DFT results

compound & symmetry & system & functional & volume per atom [Å^3/atom] \\
\hline
AsIn$_{4}$P$_{2}$Sb & P$\bar{4}$m2 & superlattice period 1 + 1 & DFT-r2SCAN & 28.6 \\